Simulation summary

With r2SCAN+rVV10, we obtain for Ru on the Cu site (RuCu) in NbIrCu4 (F-43m) (1 out of 16) a substitution energy E_sub of 1.11 eV.
Calculations on a neutral vacant Sc site (VSc) in a sheet of ScInS3 (20-atom simulation cell, with respect to the elemental phases) with GGA-PBEsol (remark: doubtful: the cell, or its vacuum, may be too small for this result) yield an E_f of 7.10 eV.
With r2SCAN+rVV10, we obtain for zinc blende beryllium telluride a harmonic mean of the directional hole effective masses of 0.282 m₀.
With HSE06, we obtain for Pd3NiSe6 (R3) (remark: doubtful) a near-Fermi-level density of states (DOS, window half-width ≈ 0.4 eV) of 0.347 states/eV per atom.
With HSE06, we obtain for a neutral vacant Ba site (VBa) in BaSrTiSe4 (P2_1/m) (28-atom simulation cell, with respect to the elemental phases) (remark: doubtful: it includes the strain energy of another functional's geometry) an E_f of 7.66 eV.
Calculations on the (100) face of beta-tungsten diphosphide (7.9 Å thick film) with GAM yield a near-Fermi-level density of states (DOS, window half-width ≈ 0.2 eV) of 0.762 states/eV per atom.
With GGA-PBEsol, we obtain for Ga on the In site (GaIn) in fluorite-type AuIn2 (1 out of 16) (remark: doubtful) a near-Fermi-level density of states (DOS, window half-width ≈ 0.4 eV) of 0.313 states/eV per atom.
Calculations on a freestanding sheet of aluminum oxychloride (Pca2_1) (N = 2 layers) with HSE06+D3 yield an average nearest-neighbor distance ⟨d_NN⟩ of 1.880 angstrom, a distance between the outermost atomic planes of 13.77 angstrom and an average layer-to-layer distance of 8.279 angstrom.